Computed values

Au9Zn2Cu (Cmmm) | HSE06 | calculated VBM–CBM gap: 0.00 eV
Ba4SbBr5 (C2/m, #12) | PBEsol | Debye characteristic temperature from elastic data: 129.5 K
HfZrO6 (Pm) | LAK (remark: doubtful) | CBM effective mass: 0.98 m_e
BaGa2B2O7 (R32, #155) | N12 | CBM effective mass: 0.62 m_e